{"formula": "rock-salt MgS", "sg": "Fm-3m", "xc": "DFT (PBE)", "electronic dielectric constant": 5.41, "experiment": "electronic permittivity 5.1 (rock salt)"}
{"formula": "orthorhombic barium nickel fluoride (BaNiF₄)", "sg": "Cmc2₁", "case": "geometry optimized with r2SCAN", "xc": "hybrid DFT (HSE06)", "remark": "on the structure from r²SCAN", "electronic dielectric constant": 2.40}
{"formula": "brucite magnesium hydroxide", "sg": "P3̄m1", "xc": "RPBE", "remark": "it relaxed far from the starting structure", "electronic dielectric constant": 2.23, "experiment": "electronic permittivity 2.5 (brucite, single crystal, along c, square of measured refractive index)"}
{"formula": "inverse spinel copper ferrite", "sg": "Imma", "case": "using the r²SCAN-D3 relaxed structure", "xc": "hybrid DFT (HSE06)", "remark": "D3 may have made this false; on the structure from r²SCAN+D3", "electronic dielectric constant": 5.47}
{"formula": "CsCl-type cesium iodide", "sg": "Pm3̄m", "xc": "DFT (PBE)", "electronic dielectric constant": 3.20, "experiment": "electronic permittivity 3 (CsCl type, infrared reflectivity oscillator fit)"}
{"formula": "PrScO3", "sg": "Pnma", "xc": "HSE06+D3", "electronic dielectric constant": 4.28}
{"formula": "α-cesium chloride", "sg": "Pm3̄m", "case": "at the r2SCAN+rVV10 geometry", "xc": "r2SCAN+rVV10 with independent particles and HSE06's gap", "electronic dielectric constant": 2.84, "experiment": "electronic permittivity 2.6 (table mostly at 300 K)"}
{"formula": "pyromorphite (lead chlorophosphate)", "case": "at the r2SCAN+rVV10 geometry", "xc": "DFT (r2SCAN)", "electronic dielectric constant": 4.15}
{"formula": "γ-silver iodide", "xc": "DFT (PBE)", "electronic dielectric constant": 5.12, "experiment": "electronic permittivity 4.9 (zincblende)"}
{"formula": "zinc-blende copper(I) chloride", "case": "geometry optimized with r2SCAN", "xc": "hybrid DFT (HSE06)", "remark": "on the structure from r²SCAN", "electronic dielectric constant": 3.78, "experiment": "electronic permittivity 3.7"}
{"formula": "trigonal Sr₅Nb₄O₁₅", "sg": "P3̄c1", "xc": "PBE0", "electronic dielectric constant": 4.19}
{"formula": "baghdadite (Ca₃ZrSi₂O₉)", "xc": "revPBE+D3", "electronic dielectric constant": 3.29}